tetragonal Ba5Sb3F [I4/mcm], (1 1 2) facet, terminated by a half layer of Ba2F2, with Ba beneath by r2SCAN+rVV10 => γ_surf 0.57 J/m²
tetragonal Cu3Ni [I4/mmm], V_{Ni}×, Ni-rich by r²SCAN => formation energy before relaxation 0.94 eV, change in net magnetic moment 0.0 Bohr magnetons